DFT results

Formula; Space group; Case; Theory; Result
Ag₃Mg; -; thin (0001)-oriented layer, film thickness ~7 Å; PBEsol; DOS within ~0.2 eV of E_F 0.388 states/eV per atom
SrHSBr; No. 186; (112̄0) slab, film thickness 9.3 Å; HSE12s; calculated E_g 4.75 eV